Computed values

* Bi3CrSe6S2 (C2/m, no. 12): mBEEF N(E) within ~0.4 eV of E_F 0.503 states/eV per atom, spin polarization near the Fermi level 14.97 %, maximum atom-resolved spin moment 2.930 Bohr magnetons